OH-terminated SiO2(101) (α-cristobalite, single silanols, 4.9 OH nm⁻²), etch step (*O)2(*S)SiF + HCl(g) → (*O)2SiClF + *SH (HCl breaking the Si-S back bond; S in place of one of the site's O neighbours), simulation cell of 1.63 nm²
functional: r2SCAN+rVV10
remark: so low a frequency is only rough
lower-bound value of the transition structure's imaginary frequency: 189 cm^-1